First-principles data

compound	case	method	remark	shortest Cl–Ir distance between the molecule and the surface (Cl in the molecule, Ir in the surface) [Å]	precursor Mo height above the top non-hydrogen atom of the undisturbed layer [Å]	q_Bader of the adsorbed molecule [e]
bare Ir(111)	MoCl5 adsorbed on a full inhibitor layer of (dimethylamino)trimethylsilane (bound by SiMe3(NMe2) → SiC5H14N* + ½ H2; 1.9 per nm²), 1.59 nm² cell	r²SCAN+rVV10	it binds more strongly between the inhibitors; the adsorbed precursor is ionized, so this holds only at about one per cell	3.36	0.3	-0.87